First-principles data

| Formula | Space group | Functional | V/N [Å³/atom] |
|---|---|---|---|
| SnGeTe2 | Cm | PET-OMat-S (machine-learned potential) | 31 |